When orthorhombic Cd4SSe2Te (Cmmm, #65) is calculated with HSE06, the volume per atom is 23.5 Å³/atom.